Computed values

compound & space group & case & theory & computed Eg^dir [eV] \\
\hline
Al1 In5 P4 Sb2 & Cm & +0.5% uniaxial strain along [010] & HSE06 & 0.472 \\
Br2 Cl4 Rb2 Te1 & I4/mmm & - & HSE06 & 3.327 \\